Simulation summary

[LDA] Zr3S4Se2 [P3m1] (remark: doubtful: it includes the strain energy of another functional's geometry): formation energy = -1.57 eV atom⁻¹